Simulation summary

[rVV10] B4P3N (space group Imm2): lowest Γ-point phonon frequency excluding acoustic modes (imaginary reported as negative) = 16.41 cm-1
[PBEsol] CdZn2STe2 (space group I-4m2), +1.5% uniaxial strain along [001]: lowest Γ-point phonon frequency excluding acoustic modes (imaginary reported as negative) = 37.43 cm-1
[Stillinger-Weber (force field)] Cd3Zn4Se7 (space group R3m): lowest Γ-point phonon frequency excluding acoustic modes (imaginary reported as negative) = 26.91 cm-1
[r2SCAN+D4] RbLaO2 (space group P63/mmc), on the lattice of KLaO2: lowest Γ-point phonon frequency excluding acoustic modes (imaginary reported as negative) = 45.98 cm-1, ⟨ε_∞⟩ = 3.634, long-wavelength index of refraction (isotropic average) = 1.906, birefringence Δn (n_e − n_o) = -0.150